With optB88-vdW//rev-vdW-DF2, we obtain for the reaction (CH3)2NNH2* → N(CH3)2* + NH2* on Ru(0001) precovered with 2.5 acac per nm² (1.59 nm² cell, acac: acetylacetonate) (remark: the same calculation in rev-vdW-DF2 missed its lab check on clean surfaces' barriers; the clean surface's cell may differ in width) a ΔΔE_TS (covered − clean, each vs. gas phase) of 0.57 eV. With RPBE//rev-vdW-DF2, we obtain for the surface step AlH3(N(CH3)3)* → N(CH3)3* + AlH3* on Cl-precovered Mo(110) (8.0 Cl per nm²) (1.12 nm² cell) (remark: the barrier may be too high, as the path starts above the reactants' lowest state; the layer rearranges into a higher form than its reference, and a lower one may exist; the clean surface was searched harder than the layer; only an estimate, as no saddle converged) a ΔΔE_TS (covered − clean, each vs. gas phase) of 2.35 eV.